When the etch step (*O)3SiCl + H2O(g) → (*O)2SiCl(OH) + *OH (H2O breaking the Si-O back bond) on α-cristobalite SiO2(101) with 4.9 Cl per nm² (1.63 nm² cell) is calculated with transition-state theory on rev-vdW-DF2//r²SCAN+rVV10 (remark: r2SCAN+rVV10 missed its lab check on barriers), the log10(r/s⁻¹) for barrier crossing per vacant site from the gas at 1 Torr and 25 °C is -15.1, the log10(r/s⁻¹) for barrier crossing per vacant site from the gas at 1 Torr and 250 °C is -7.7, the log10(r/s⁻¹) for barrier crossing per vacant site from the gas at 1 Torr and 600 °C is -3.7, the log10 of the rate constant in s⁻¹ for reaction from the adsorbed state at 25 °C is -8.7 and the log10 of the rate constant in s⁻¹ for reaction from the adsorbed state at 250 °C is -0.3.